* B19 TiPt in Pmma: r2SCAN+SOC density of states within about 0.4 eV of the Fermi energy 0.869 states/eV per atom
* Ni$_{3}$CoSi$_{8}$ in Cmmm, orthorhombic: DFT (PBEsol) density of states within about 0.4 eV of the Fermi energy 0.208 states/eV per atom
* Hf$_{5}$TaCN$_{5}$ in P3m1, trigonal: DFT (PBEsol) density of states within about 0.4 eV of the Fermi energy 0.284 states/eV per atom
* Ta$_{2}$Zr$_{3}$C$_{5}$ in C2/m, monoclinic, Na substituting for Zr (site 2 of 2), 1-in-9 replacement: r2SCAN+SOC density of states within about 0.4 eV of the Fermi energy 0.189 states/eV per atom
* NbZr$_{2}$Hf$_{2}$C$_{3}$N$_{2}$ in Imm2, orthorhombic: DFT (PBEsol) density of states within about 0.4 eV of the Fermi energy 0.278 states/eV per atom, Hf$_{4}$NbC$_{3}$N$_{2}$–Zr$_{4}$NbC$_{3}$N$_{2}$ mixing energy (Imm2 endmembers as reference) 0.143 meV atom⁻¹
* Pd$_{2}$Co$_{5}$ in C2/m, monoclinic: r2SCAN+rVV10 density of states within about 0.4 eV of the Fermi energy 0.941 states/eV per atom, spin polarisation of the electronic states near the Fermi level -68.02 %, largest single-site spin moment (m$_{max}$) 2.063 Bohr magnetons
* SrRh2 in Fd-3m, neutral Sr vacancy, 24-atom cell: optB88-vdW density of states within about 0.4 eV of the Fermi energy 1.327 states/eV per atom
* Mn$_{2}$TiB$_{6}$ in R-3m, rhombohedral, neutral interstitial H, 36 atoms/cell: DFT (PBE) density of states within about 0.4 eV of the Fermi energy 0.442 states/eV per atom, spin polarisation of the electronic states near the Fermi level 1.52 %, net spin magnetisation per cell 14.54 Bohr magnetons, largest single-site spin moment (m$_{max}$) 1.895 Bohr magnetons